DFT results

* LaH2Cl, neutral La vacancy in a sheet, 72-atom cell, from the pure elements: HSE06 (remark: doubtful: it includes the strain energy of another functional's geometry) formation energy 9.53 eV
* Sc2ZrCoCu2Al3 [Amm2], (010) surface, 17.0 Å film: HISS calculated band gap 0.00 eV